First-principles data

[RPBE//rev-vdW-DF2] AlH(Me-amd) adsorbed on Al-terminated Ni2Al3(10-11), Me-amd: N,N'-dimethylacetamidinate (remark: the same calculation in rev-vdW-DF2 missed its lab check): formation energy (against Al(s), CH4(g), NH3(g) and H2(g)) = 3.86 eV
[transition-state theory on r²SCAN+rVV10] bare germanium (001) wafer surface, 2×1 reconstructed, reaction Pb (adatom) + Ge (top layer) → Pb (top layer) + Ge (adatom) (an adatom's exchange into the top layer), surface supercell of 2.56 nm² (remark: not checked against measurements): log10 of the rate constant of crossing the barrier in s⁻¹ (300 °C) = 2.0, log10 of the rate constant of crossing the barrier in s⁻¹ (400 °C) = 3.6, log10 of the rate constant of crossing the barrier in s⁻¹ (500 °C) = 4.7
[hybrid DFT (HSE06)] 4H-SiC [P6₃mc], Se_C, 4H polytype, charge +1, spin 1/2, on the hexagonal site of C, about Cs symmetry, nucleus: Si with 4 C at 1.87 to 1.90 Å, 3.14 Å from the atom with the most spin, mean of 2 alike: net spin on the atom (in its Voronoi cell) = 0.014 electrons, net s spin on the atom (in its PAW sphere) = 0.002 electrons, net p spin on the atom (in its PAW sphere) = 0.003 electrons, net d spin on the atom (in its PAW sphere) = 0.002 electrons
[r²SCAN on HSE06 geometries] polar orthorhombic HfO₂ [Pca2₁], Hᵢ-Al_Hf associate, charge +1, spin 1/2, about C1 symmetry, nucleus: Hf with 7 O at 2.08 to 2.28 Å, 3.46 Å from the atom with the most spin (remark: a lower, rearranged state exists; the electron may be partly the host's own; the isotropic part lacks core polarization): isotropic ¹⁷⁷Hf hyperfine coupling a = -11.3 MHz, axial ¹⁷⁷Hf hyperfine coupling b (A∥ = a + 2b) = -0.29 MHz
[PBEsol on HSE06 geometries] wurtzite AlN [P63mc], K on Al's site, charge +1, spin 3/2, about C3v symmetry, nucleus: N with 4 Al at 1.86 to 1.90 Å, 2.77 Å from the atom with the most spin, mean of 6 alike (remark: a state with opposed spins is lower; the ground state is unsure): isotropic ¹⁴N hyperfine coupling a = 0.99 MHz, axial ¹⁴N hyperfine coupling b (A∥ = a + 2b) = 1.06 MHz, quadrupole coupling eQVzz/h of ¹⁴N = -0.04 MHz, net spin on the atom (in its Voronoi cell) = 0.059 electrons
[RPBE//rev-vdW-DF2] adsorbed MoOF₄ on Mo(110) with preadsorbed CO at 10.7 per nm², A = 1.12 nm² (remark: a rough estimate, and no saddle; the path's top lies elsewhere): energy to press the molecule through the layer, relative to the gas = 2.93 eV
[r²SCAN+rVV10 with PBEsol's Born charges and ε∞] rutile TiO₂ with 1 Ti replaced by Sb and 1 O by N in a supercell of 16 formula units, most stable configuration found, relaxed to zero stress, Fmm2, undistorted rutile axes a ≤ b, single-domain at 0 K, fixed strain (remark: this method missed its lab check; a very soft mode makes the permittivity uncertain along one axis; functionals disagree on whether it's polar; the cell is polar, so this may be a frozen ferroelectric's response; undoped rutile TiO2 comes out much too soft): mean static permittivity = 462, static permittivity along a = 205, static permittivity along b = 205, static permittivity along c = 980
[HSE06 ΔSCF on r²SCAN+rVV10 geometries] α-cristobalite SiO2(101) with 4.9 Si-CH3 per nm², O atom (in O4Ru; bonded to Ru; one of 2 alike) of reacted RuO4 (turned into CH3O4Ru (with CH3 from the slab, on Si)), coverage 0.61 per nm² (remark: its lab check passed, but had no case like this; other products may be lower; less sure, as electrons probably drifted into a level that the hole pulls down): core-level O 1s binding energy (from the vacuum level of the adsorbate-free surface, calibrated to one measured line) = 537.05 eV, core-level O 1s binding-energy shift (relative to the substrate's own line) = 0.30 eV